Simulation summary

* MnSbO₄ in Cmmm, #65, absolute temperature 600 K: r2SCAN+U lattice component of thermal conductivity (κ_l) 16 W/m·K, κ_L (isotopically pure) 17 W/m·K, lattice thermal conductivity at a grain size of 100 nm 12 W/m·K, phonon thermal diffusivity 5.0 mm²/s, C_V/V 3.32 MJ/(m³ K), heat-capacity-weighted anharmonic phonon linewidth as a percentage of frequency 1.9
* Al₅P₃S₃ in Pmm2, #25, absolute temperature 300 K: r²SCAN a-axis lattice thermal conductivity of a single 100 nm grain 20 W/m·K, b-axis lattice thermal conductivity of a single 100 nm grain 6.5 W/m·K, lattice thermal conductivity along the c axis within a single 100 nm grain 9.9 W/m·K
* Rb₂MnSe₂ in Ibam, #72: r2SCAN+rVV10 and HSE06 wavenumber of the most intense infrared band 200 1/cm, intensity of the strongest IR band 192 km/mol, sum of IR intensities 499 km/mol, highest longitudinal-optic (LO) polar mode frequency 237 1/cm
* Nb₂Se₉ in P1̄, #2: r²SCAN per-axis u_rms of Se at T = 0 K 4.7 pm, per-axis u_rms of Se at T = 300 K 13.6 pm, per-axis u_rms of Nb at T = 0 K 3.6 pm, per-axis u_rms of Nb at T = 300 K 10.7 pm
* La3Si3Cl2 in C2/m, holes: HSE06 + spin-orbit coupling Seebeck coefficient (1e+18 cm⁻³ doping, 300 K) -3 uV/K, Seebeck coefficient (1e+19 cm⁻³ doping, 300 K) -3 uV/K, Seebeck coefficient (1e+20 cm⁻³ doping, 300 K) -3 uV/K, Seebeck coefficient (1e+21 cm⁻³ doping, 300 K) -14 uV/K
* NaAg(NO₂)₂ (silver sodium nitrite) in Fdd2, #43: r²SCAN F_vib(50 K) 75 meV/atom, F_vib(100 K) 71 meV/atom, F_vib(200 K) 54 meV/atom, F_vib(298 K) 29 meV/atom, F_vib(600 K) -84 meV/atom, F_vib(1000 K) -285 meV/atom
* vimsite (calcium metaborate dihydrate): r²SCAN one-dimensional r.m.s. amplitude of vibration of calcium atoms at 0 K 0.052 Å, one-dimensional r.m.s. amplitude of vibration of hydrogen atoms at 0 K 0.133 Å, one-dimensional r.m.s. amplitude of vibration of boron atoms at 0 K 0.053 Å, one-dimensional r.m.s. amplitude of vibration of oxygen atoms at 0 K 0.059 Å
* KLi₆BiO₆ in R3̄m, #166, absolute temperature 600 K: r²SCAN third-order anharmonic force in classically sampled thermal configurations as a percent of the harmonic force 29, percentage of the inverse lifetime of heat-carrying phonons due to four-phonon collisions 18, wave-like tunneling share of κ_L in percent 19
* Sr₃(BO₃)As in P6₃/mmc, #194, electron carriers: r2SCAN + spin-orbit coupling Seebeck coefficient (1e+18 cm⁻³ doping, 600 K) -483 uV/K, Seebeck coefficient (1e+19 cm⁻³ doping, 600 K) -296 uV/K, Seebeck coefficient (1e+20 cm⁻³ doping, 600 K) -178 uV/K, Seebeck coefficient (1e+21 cm⁻³ doping, 600 K) -118 uV/K
* Ti₃Pt₄Bi₂Sb₂ in I4̄2m, #121: r²SCAN wavenumber of the most intense infrared band 228 1/cm, intensity of the strongest IR band 757 km/mol, sum of IR intensities 2205 km/mol, highest longitudinal-optic (LO) polar mode frequency 264 1/cm
* Cu3Au-type ZrPt₃: HSE06 + spin-orbit coupling intrinsic carrier concentration at 300 K 5.2e+20 per cm³, intrinsic carrier concentration at 600 K 5.3e+20 per cm³, intrinsic carrier concentration at 900 K 5.6e+20 per cm³
* BaPdPtO6 in P312, at 600 K: r²SCAN median mean free path of heat carriers 7.5 nm, median phonon group velocity (heat-carrying modes) 2.3 km/s, τ_median of heat-conducting phonons 3.7 ps
* K₂PbBe₂F₈ in R3̄m, #166, positive charge carriers (holes): HSE06 + spin-orbit coupling max. power factor/τ (T = 300 K) 19 ×10¹⁰ W/(m K² s), max. power factor/τ (T = 600 K) 24 ×10¹⁰ W/(m K² s), max. power factor/τ (T = 900 K) 25 ×10¹⁰ W/(m K² s)
* Ba₂SeO₅ in I4mm, #107, positive charge carriers (holes): r2SCAN + spin-orbit coupling (remark: The holes are so heavy that they may hop rather than move in bands, which the calculation assumes) max. power factor/τ (T = 300 K) 9.2 ×10¹⁰ W/(m K² s), max. power factor/τ (T = 600 K) 12 ×10¹⁰ W/(m K² s), max. power factor/τ (T = 900 K) 10 ×10¹⁰ W/(m K² s)
* CuGa₂AsS₂ in I4̄m2, #119, electron carriers: r2SCAN + spin-orbit coupling (remark: The undoped crystal's own electrons and holes change the coefficient by 10 μV/K or more up to 10¹⁸ per cm³ at 600 K and up to 10¹⁹ at 900 K, and the second set's often at heavier doping and lower temperature too. Those values hang on the gap, and on giving electrons and holes the same relaxation time. r2SCAN usually makes a gap too narrow. HSE06 gives these bands a gap of 1.14 eV) Seebeck coefficient (1e+18 cm⁻³ doping, 900 K) -157 uV/K, Seebeck coefficient (1e+19 cm⁻³ doping, 900 K) -189 uV/K, Seebeck coefficient (1e+20 cm⁻³ doping, 900 K) -106 uV/K
* La2YScS6 in P21/c: r²SCAN centroid of the La-projected phonon DOS 98 1/cm, centroid of the Y-projected phonon DOS 156 1/cm, centroid of the Sc-projected phonon DOS 213 1/cm, centroid of the S-projected phonon DOS 217 1/cm